Crystal  Symmetry  Method  Remark  Result  observed
AgNaRb2Br4  Imma, orthorhombic  HSE06  -  calculated energy gap 4.0 eV  -
RbLiAg2Cl4  I222  r²SCAN+rVV10 shifted to the HSE06 gap  -  E_onset (direct absorption, α = 1/μm) 4.10 eV; calculated absorption onset relative to the band gap 1.19 eV; E_onset (direct absorption, α = 10/μm) 4.78 eV; absorption coefficient at 589 nm from direct transitions 0.00 per μm; theoretical maximum power conversion efficiency of a 0.5 μm thick solar cell from direct absorption 0.0 %  -
PdVF6  P-1  r²SCAN+U  -  bulk/shear modulus ratio 1.29; longitudinal sound velocity 3.73 km s⁻¹; shear sound velocity 2.30 km s⁻¹; average sound velocity 2.54 km s⁻¹; T_D 323 K; κ_min 0.84 W m-1 K-1  -
La3RuI3  P21/m  r²SCAN+rVV10  -  number of 5d electrons per lanthanum atom in filled states 2.0; occupied La 5d band center relative to the Fermi level -2.62 eV; number of 4f electrons per lanthanum atom in filled states 0.2; occupied La 4f band center relative to the Fermi level -2.36 eV; number of 4d electrons per ruthenium atom in filled states 7.3; occupied Ru 4d band center relative to the Fermi level -2.28 eV  -
ScMgZn2  Fm-3m  r2SCAN  -  ħω_p 5.70 eV; r.m.s. Fermi speed 8.24 ×10⁵ m/s; product of resistivity and mean free path 12.6 ×10⁻¹⁶ Ω m²  -
double perovskite IrGdSr2O6  -  r2SCAN  -  net magnetization 0.5 μB/atom  -
Mo6NbTa5  Immm, orthorhombic  r2SCAN  -  σ_abs/V for a small spherical nanoparticle in water at λ = 400–700 nm 13 μm²/μm³; σ_abs/V for a small spherical nanoparticle in water at λ = 700–1350 nm 4.1 μm²/μm³  -
Cr2SrRb2O8  R-3m, rhombohedral  r²SCAN shifted to the HSE06 gap  -  long-wavelength index of refraction 1.92; electronic part of the relative permittivity (ε_el) 3.70; RI at 589 nm 1.98; optical birefringence (λ → ∞) 0.003; birefringence Δn at 589 nm 0.006; ν_d 21  -
MnS5F  P1, triclinic  r²SCAN+rVV10  -  formation energy from the elements -0.6 eV/atom  -
Mo2NiRh6  C2/m  r2SCAN  -  mean atomic volume 14 A^3/atom  -
Sn2Al3NiY3  P-62m, hexagonal  r2SCAN  -  principal EFG component V_zz at the Al site -1.70 ×10²¹ V/m²; Al quadrupolar asymmetry parameter η_Q 0.69; absolute value of the nuclear quadrupole coupling constant of aluminum 6.03 MHz; highest NQR transition frequency for Al 1.68 MHz; principal EFG component V_zz at the Sn site -15.8 ×10²¹ V/m²; Sn quadrupolar asymmetry parameter η_Q 0.00  -
wurtz-stannite MgCu2SiSe4  -  r2SCAN  -  G-modulus 25.5 GPa; modulus of elasticity in tension 67.8 GPa; Poisson ratio (ν) 0.33; mass density 4.68 g/cm^3; incompressibility K 65.2 GPa; elastic anisotropy index Aᵁ 0.20  density 4.676 g/cm³ (orthorhombic, single crystal, calculated from X-ray cell)
AlNi2Mg2  C2/c, monoclinic  r2SCAN  -  lightness in the CIE L*a*b* color space 81; CIE a* 0.00; CIE b* 3; C* 3  -
SmIr2P2  P4/nmm  r2SCAN  -  elastic stiffness constant C11 281 GPa; elastic stiffness constant C12 165 GPa; elastic stiffness constant C13 142 GPa; elastic stiffness constant C33 334 GPa; elastic stiffness constant C44 91.4 GPa; elastic stiffness constant C66 104 GPa  -
MgZr2Pd9  P4/mmm  r2SCAN  -  nearest-neighbour Zr–Pd distance 2.76 Å; d_NN(Pd–Pd) 2.80 Å; nearest-neighbour Mg–Pd distance 2.81 Å  -
LiK3Te2  Ibam, orthorhombic  r²SCAN+rVV10  -  nearest-neighbour Li–Te distance 2.91 Å; nearest-neighbour K–Te distance 3.40 Å  -
Mn3Ga  I4/mmm  r2SCAN  -  formation energy from the elements -0.2 eV/atom  -
Zr4GeC2Sb  P-6m2  r2SCAN  -  principal EFG component V_zz at the Ge site -21.2 ×10²¹ V/m²; Ge quadrupolar asymmetry parameter η_Q 0.00; absolute value of the nuclear quadrupole coupling constant of germanium 101 MHz; highest NQR transition frequency for Ge 16.8 MHz; principal EFG component V_zz at the C site 0.10 ×10²¹ V/m²; C quadrupolar asymmetry parameter η_Q 0.00  -
Rh2RuScB  P4/mmm, tetragonal  r2SCAN  -  G-modulus 125 GPa; modulus of elasticity in tension 315 GPa; Poisson ratio (ν) 0.26; mass density 8.80 g/cm^3; incompressibility K 219 GPa; elastic anisotropy index Aᵁ 0.39  -
ZnPdMg6  I4/mmm, tetragonal  r2SCAN  -  real part ε_1 of the complex permittivity for 633 nm light -26; imaginary part of the relative permittivity at 633 nm 20  -
HgAg2F4  Imma, orthorhombic  r2SCAN  -  c-axis electron effective mass 0.39 m0; effective electron mass in the b direction 0.46 m0; effective electron mass in the a direction 0.51 m0  -
BaMgIn2Al  I-4m2  r2SCAN  -  reflectance at a wavelength of 450 nm 59 %; reflectance at a wavelength of 550 nm 55 %; reflectance at a wavelength of 633 nm 59 %; reflectance at a wavelength of 650 nm 58 %  -
SrNaBO3  P21/c, monoclinic  r2SCAN  -  mean atomic volume 12 A^3/atom  -
V2CoMg2O8  Cmce, orthorhombic  r²SCAN+U  -  conduction-band effective mass 5.70 m0  -
Nb3HfMg4N8  R-3m, rhombohedral  r2SCAN  -  real part ε_1 of the complex permittivity for 633 nm light 3.3; imaginary part of the relative permittivity at 633 nm 0.48  -
PaCr3Li2N6  C2/m, monoclinic  r2SCAN  -  net spin moment with SOC 1.05 μB per formula unit  -
GaZnAg2Sc4  R-3m, rhombohedral  r2SCAN  metallic, and in good metals electrons carry most of the heat  bulk/shear modulus ratio 2.44; longitudinal sound velocity 4.86 km s⁻¹; shear sound velocity 2.50 km s⁻¹; average sound velocity 2.80 km s⁻¹; T_D 311 K; κ_min 0.76 W m-1 K-1  -
Ag3Mg2Ca3  P63/mcm, hexagonal  r2SCAN  -  absolute value of the nuclear quadrupole coupling constant of magnesium 1.39 MHz; highest NQR transition frequency for Mg 0.418 MHz; principal EFG component V_zz at the Ag site 8.86 ×10²¹ V/m²; Ag quadrupolar asymmetry parameter η_Q 0.05  -
AgPdSr2P2  P-6m2, hexagonal  r2SCAN  -  elastic stiffness constant C11 145 GPa; elastic stiffness constant C12 70.7 GPa; elastic stiffness constant C13 32.2 GPa; elastic stiffness constant C33 98.5 GPa; elastic stiffness constant C44 32.9 GPa  -
AgRbPS3  C2/m, monoclinic  r²SCAN+rVV10  -  mean atomic volume 25 A^3/atom  -
L12 LuPt3  Pm-3m  r2SCAN  -  K_0 202 GPa  -
Ca2AuP  R3m  r²SCAN+rVV10  -  conduction-band effective mass 0.49 m0  -